Computed values

Crystal; Symmetry; System; Method; Remark; Result
In7NP3As3; Imm2; Ti substituting for In (site 7 of 7), 1 in 14; DFT (r2SCAN); -; energy of substitution -0.19 eV
ordered Sr0.75Ca0.25Au2Al; Imm2; -; DFT-LDA; doubtful: it includes the strain energy of another functional's geometry; mixing energy relative to CaAu2Al and SrAu2Al in the P63/mmc structure 12.64 meV per atom
Ba2MgF6; P-3m1; neutral interstitial oxygen, 27-atom supercell, elemental reference states; hybrid DFT (HSE06); doubtful: it includes the strain energy of another functional's geometry; formation energy E_f 3.57 eV
Sc2Pt2Ga3Al; Cm; (010) surface, 8.4 Å film; hybrid DFT (HSE06); -; N(E) within ~0.2 eV of EF 0.320 states/eV per atom
MoGe5N8; Pmna; far pair; DFT (PBEsol); doubtful; E_int of the pair (< 0 for attraction) -0.286 eV
MgLa4Cu(101) surface; P4/mmm; 10.6 Å thick film; hybrid DFT (HSE06); -; computed electronic band gap 0.00 eV
ZrTi3Nb2Sb2; I4mm; -; PET-OMat-S (machine-learned potential); -; heat of formation -0.33 eV atom⁻¹
A15 Ta3Au; -; -; DFT (PBEsol); -; N(E) within ~0.4 eV of EF 1.105 states/eV per atom
Rb2GeBr2I2(001) surface; I4/mmm; 9.1 Å thick film; hybrid DFT (HSE06); -; "nearest-neighbor distance averaged over all atoms 3.099 Å; film thickness t from the outermost nuclear positions 6.040 Å; minimum distance between any two atoms 2.762 Å"
TaNb2CrN2; P4/nmm; -; MACE-MPA-0 (machine-learned potential); -; "Voigt–Reuss–Hill shear modulus 103.3 GPa; polycrystalline Young's modulus (Hill) 277.0 GPa; elastic constant C11 404.2 GPa; elastic constant C12 253.5 GPa; elastic constant C13 204.6 GPa; elastic constant C33 476.6 GPa"
In3NP2(110) surface; Cmc2_1; 11.5 Å thick film; HISS; -; computed electronic band gap 1.82 eV
La2CoRhO6(11-20) surface; R-3; 11.2 Å thick film; HISS; -; computed electronic band gap 2.49 eV
Y3Ni2Si2(100) surface; Immm; 6.0 Å thick film; DFT (PBEsol); -; vacuum work function 3.55 eV
CaNi2O5; Pmmn; Pt substituting for Ni, 1 in 8; vdW-DF-C09; doubtful: it includes the strain energy of another functional's geometry; energy of substitution 1.77 eV
LiBa2AgP2; P-6m2; Pd substituting for Li, 1 in 4; r²SCAN+rVV10; -; energy of substitution 0.59 eV
MgCuSb(10-10) surface; P6_3mc; 11.2 Å thick film; hybrid DFT (HSE06); -; N(E) within ~0.2 eV of EF 0.118 states/eV per atom
Fe2Co2Ni; I4mm; -; DFT (PBEsol); -; heat of formation 0.03 eV atom⁻¹
PuTe; Fm-3m; (110) surface, 6.5 Å film; DFT (r2SCAN); -; magnetization M 3.00 μ_B/atom
Hf4VC5; R-3m; neutral Hf vacancy (site 1 of 2), 30-atom cell, from the pure elements; hybrid DFT (HSE06); doubtful: it includes the strain energy of another functional's geometry; formation energy E_f 10.59 eV
Ga3Al2NP4; -; (010) slab, thickness ≈ 8 Å, indices referred to the ordered cell, Sb substituted for the outermost P; DFT (PBEsol); -; ionization potential (IP) 4.87 eV
MoVSe2Te2; P3m1; antimony substitutional on molybdenum, 1/4 substitution; hybrid DFT (HSE06); doubtful: it includes the strain energy of another functional's geometry; energy of substitution 3.79 eV
RhPt(110) surface; P4/nmm; 7.7 Å thick film; PET-MAD-S 1.6 (machine-learned potential); -; E_surf 2.31 J m-2
CsKO(001) surface; C2/m; 6.8 Å thick film; DFT (PBEsol); -; E_surf 0.16 J m-2
Pd5Cd; P4/mmm; -; DFT (r2SCAN); -; N(E) within ~0.4 eV of EF 1.166 states/eV per atom